Simulation summary

[DFT (r2SCAN)] LiSn2P2 (R-3m, rhombohedral): relative width of the superconducting gap distribution on the Fermi surface (r2SCAN functional) = 24 %, intrinsic coherence length ξ_0 from r²SCAN = 139 nm, clean-limit London penetration depth (r2SCAN) = 90 nm, r2SCAN product λ⟨ω²⟩ of EPC constant and mean square phonon frequency = 131 meV², logarithmic average phonon frequency ω_log in r2SCAN = 5.8 meV